Calculations on an O atom (bonded to 2 Ga and 1 Zn at 1.84 to 1.92 Å) in amorphous InGaZnO4 of low density (5.24 g/cm³) (defect-free, quenched sample 6) with r2SCAN (remark: such values missed their lab check; a learned potential made the glass) yield a nuclear quadrupole coupling constant C_Q of ¹⁷O of 4.37 MHz and an electric field gradient asymmetry parameter of 0.30.